Simulation summary

Task: estimate the r2SCAN+rVV10 result for Ga₂SnPbSe₂ (R3m).
Answer: density of states within about 0.2 eV of the Fermi energy 0.238 states/eV per atom and Poisson's ratio from the Hill-averaged bulk and shear moduli 0.291

Task: estimate the HISS result for Mg8SeSTe6 (Pm) (+2% uniaxial strain along [010]).
Answer: cell volume per atom 31 Å^3/atom

Q: What does DFT (LDA) give for CoTeI (Pmmn) (+2.4% uniaxial strain along [100], other dimensions held)?
A: The calculated bandgap is 0.0 eV.

Task: estimate the PET-OMAD-S+D3(BJ) (machine-learned potential) result for CsRbCaH4 (I4mm).
Answer: bulk modulus 20 GPa

Task: estimate the DFT-PBEsol result for W2MoAl (P42/mmc).
Answer: single-crystal elastic constant C33 498.9 GPa, single-crystal elastic constant C44 123.1 GPa, Poisson's ratio from the Hill-averaged bulk and shear moduli 0.265, longitudinal sound speed in the polycrystalline material 5.786 km s⁻¹, polycrystalline shear wave velocity 3.273 km s⁻¹ and Debye temperature derived from elastic moduli 438.5 K

Q: What does vdW-DF-cx give for ZrAl₂ (P6/mmm)?
A: The calculated bandgap is 0.0 eV.
As measured, ZrAl2 (P63/mmc) has a band gap of 0 eV (a metal, no gap).

Task: estimate the DFT-r2SCAN result for Ag₆TaNbS₈ (P4̄m2).
Answer: CBM effective mass 1.46 m0

Q: What does DFT-PBEsol give for SrCuGe (P6₃/mmc)?
A: The cell volume per atom is 23 Å^3/atom.

Task: estimate the DFT-PBEsol result for TiMo₂TaSi₄ (Pmm2).
Answer: lowest optical-branch frequency at the BZ center (negative for an imaginary mode) 81.37 cm^-1

Q: What does optB86b-vdW give for Ti2PtAu (P4/mmm) (on the lattice of Ti2PtPd)?
A: The density of states within about 0.2 eV of the Fermi energy is 1.152 states/eV per atom, the average v_F is 3.823 10⁵ m/s and the maximum local spin moment is 0.000 Bohr magnetons.

Q: What does DFT (LDA) give for Nb₂SiGeSe₂ (P4̄m2) (remark: doubtful: it includes the strain energy of another functional's geometry)?
A: The mixing enthalpy with respect to P4/nmm NbSiSe and P4/nmm NbGeSe is 10.98 meV atom⁻¹.

Q: What does r2SCAN+D4 give for CdHgZn₅O₇ (R3m)?
A: The enthalpy of formation is -1.4 eV atom⁻¹.

Q: What does rVV10 give for Sn3PtS6Se2 (P3m1) (-1.2% uniaxial strain along [11-20]) (remark: without LO-TO splitting)?
A: The highest-frequency Γ mode without LO–TO splitting is 329 cm^-1.

Q: What does DD-RSH-CAM+SOC give for Rb2CdF2Cl2 (I4/mmm) (at 4.5 GPa)?
A: The calculated bandgap is 8.1 eV.

Task: estimate the DFT-HSE06 result for Ca₂BeSbBi (Cmc2₁).
Answer: calculated bandgap 0.8 eV

Q: What does PET-MAD-S 1.6 (machine-learned potential) give for In₂GaPAs₂ (I4̄m2)?
A: The single-crystal elastic constant C44 is 41.71 GPa, the Poisson's ratio from the Hill-averaged bulk and shear moduli is 0.280, the Vickers hardness (empirical model) is 4.697 GPa, the longitudinal sound speed in the polycrystalline material is 4.431 km s⁻¹, the polycrystalline shear wave velocity is 2.449 km s⁻¹ and the Debye temperature derived from elastic moduli is 275.6 K.